DFT results

the reaction Rh(cod)(Cp)* → Rh(cod)* + (Cp)* on Rh(111) precovered with 5.1 O per nm², 1.57 nm² cell, cod: 1,5-cyclooctadiene; rev-vdW-DF2 (remark: this method missed its lab check on clean surfaces' barriers; the clean surface's value is doubtful; the saddle is mainly another motion than the bond's breaking); TS energy shift, covered minus clean surface, gas-referenced 0.11 eV
reaction Ru(dmbd)(CO)3* + O* → Ru(dmbd)(CO)2* + CO2* on Ru(0001) precovered with 5.0 O per nm², 1.59 nm² cell, dmbd: 2,3-dimethylbutadiene; rev-vdW-DF2 (remark: this method missed its lab check on clean surfaces' barriers; only an estimate, as no saddle converged; the clean surface's cell may differ in width; the clean surface's value is doubtful); TS energy shift, covered minus clean surface, gas-referenced 1.37 eV
reaction Ir(MeCp)(chd)* + O* → Ir(cyclo[C(CH2)CHCHCHCH])(chd)* + OH* on Ir(111) precovered with 7.4 O per nm², 1.61 nm² cell, chd: 1,3-cyclohexadiene; rev-vdW-DF2 (remark: this method missed its lab check on clean surfaces' barriers; the clean surface's cell may differ in width); TS energy shift, covered minus clean surface, gas-referenced 0.93 eV
reaction Mo(N(CH3)2)4* + H* → Mo(N(CH3)2)3* + HN(CH3)2* on Mo(110) precovered with 11.4 H per nm², 1.75 nm² cell; rev-vdW-DF2 (remark: this method missed its lab check on clean surfaces' barriers; the clean surface's cell may differ in width); TS energy shift, covered minus clean surface, gas-referenced 1.08 eV
H loss from SiH4* to form SiH3* and H* on the Si-terminated (112) facet of tetragonal-phase MoSi2 already carrying 16.9 Si adatoms per nm², 1.24 nm² cell; r²SCAN+rVV10//rev-vdW-DF2 (remark: the same calculation in rev-vdW-DF2 missed its lab check on clean surfaces' barriers; the layer has a lower arrangement that the search missed; the surface itself rearranges; counts from the reactant's rearranged layer; it binds differently on the clean surface); TS energy shift, covered minus clean surface, gas-referenced 0.00 eV